Calculated properties

When Cu8Co (001) (No. 139) (5.3 Å film) is calculated with PBEsol, the surface energy is 1.9 J/m².
We ran PBEsol on AgErTe2 (100) (No. 113) (3.5 Å film) and found that its surface energy is 0.5 J/m².
When Mn6ZrGe6 (10-11) (No. 191) (7.7 Å film) is calculated with r2SCAN (remark: doubtful), the surface energy is 1.4 J/m².
When the (100) surface of Y2AuSi2 (P4/mbm) (13.6 Å film) is calculated with PBEsol, the surface energy is 1.4 J/m².
We ran HSE12 on Al4ScY5 (110) (No. 123) (7.5 Å film) (remark: doubtful: it includes the strain energy of another functional's geometry) and found that its surface energy is 1.2 J/m².
When Pt2YGe (11-20) (No. 194) (10.8 Å film) is calculated with PBEsol, the surface energy is 1.4 J/m².
We ran PET-OMat-S (machine-learned potential) on Ag3Au4Pd (100) (No. 139) (4.0 Å film) and found that its surface energy is 1.0 J/m².
When NiCaAsN (100) (No. 129) (7.3 Å film) is calculated with PBEsol, the surface energy is 1.2 J/m².
We ran MACE-MPA-0 (machine-learned potential) on Ir8V (100) (No. 139) (8.1 Å film) and found that its surface energy is 2.9 J/m².
When IrMnHf2 (110) (No. 123) (11.2 Å film) is calculated with r2SCAN, the surface energy is 1.9 J/m².
We ran r2SCAN on ZnCd2S2Te (100) (No. 44) (8.3 Å film) and found that its surface energy is 0.3 J/m².
When CuGd3O6 (110) (No. 2) (8.8 Å film) is calculated with r2SCAN (remark: doubtful: the cells may differ in a second way, such as a distortion that only some of them made, so their differences needn't come from the stated change), the surface energy is 1.0 J/m².
When the (100) surface of Zr2TiO6 (P42/mnm) (7.1 Å film) is calculated with PBEsol, the surface energy is 1.1 J/m².
When PdCsBr3 (110) (No. 15) (12.7 Å film) is calculated with HSE06 (remark: doubtful: it includes the strain energy of another functional's geometry), the surface energy is 0.1 J/m².
We ran HSE06 on PtMo2Nb (110) (No. 40) (6.1 Å film) (remark: doubtful: it includes the strain energy of another functional's geometry) and found that its surface energy is 2.9 J/m².
When the (110) surface of MnAl (Pm-3m) (18.5 Å film) is calculated with r²SCAN+rVV10, the surface energy is 1.7 J/m².
We ran PBEsol on the (11-20) surface of RbAlSbH (R3m) (17.5 Å film) and found that its surface energy is 0.4 J/m².
We ran LDA on InPdSr (10-10) (No. 189) (19.6 Å film) (remark: doubtful: it includes the strain energy of another functional's geometry) and found that its surface energy is 0.9 J/m².
We ran HSE03 on Y6Sb5Se (010) (No. 12) (12.8 Å film) (remark: doubtful: it includes the strain energy of another functional's geometry) and found that its surface energy is 1.1 J/m².
We ran r²SCAN+D3(BJ)-ATM on the (001) surface of BaTiO3 (C2/m) (18.1 Å film) and found that its surface energy is 0.9 J/m².
When the (10-10) surface of UIrAl (P-62m) (5.9 Å film) is calculated with r2SCAN (remark: doubtful: it includes the strain energy of another functional's geometry), the surface energy is 1.7 J/m².
We ran PBEsol on Bi2AuSb (10-10) (No. 166) (3.7 Å film) and found that its surface energy is 0.4 J/m².
When BiGaCsH (11-20) (No. 156) (6.8 Å film) is calculated with PBEsol, the surface energy is 0.3 J/m².
When orthorhombic perovskite yttrium scandate (001) (5.4 Å film) is calculated with SevenNet-l3i5 (machine-learned potential), the surface energy is 1.3 J/m².
We ran LDA on TcSrO3 (100) (No. 12) (12.2 Å film) (remark: doubtful: it includes the strain energy of another functional's geometry) and found that its surface energy is 0.6 J/m².
When the (100) surface of AgIn8 (I4/mmm) (19.6 Å film) is calculated with GAM (remark: doubtful: it includes the strain energy of another functional's geometry), the surface energy is 0.5 J/m².
When Co2RhHf3 (010) (No. 65) (13.4 Å film) is calculated with r2SCAN, the surface energy is 1.8 J/m².
When ZnScMg2 (110) (No. 99) (17.8 Å film) is calculated with MACE-MPA-0 (machine-learned potential), the surface energy is 0.9 J/m².
We ran r2SCAN on the (11-20) surface of RaPbTeO6 (P312) (8.3 Å film) and found that its surface energy is 1.0 J/m².
We ran rev-vdW-DF2 on PtNa2S2 (010) (No. 71) (6.6 Å film) (remark: doubtful: it includes the strain energy of another functional's geometry) and found that its surface energy is 0.4 J/m².
We ran SevenNet-0 (machine-learned potential) on the (11-20) surface of Ba2AuP (R3m) (11.4 Å film) and found that its surface energy is 0.4 J/m².
When In2PdLa2 (110) (No. 12) (11.2 Å film) is calculated with PBEsol, the surface energy is 1.0 J/m².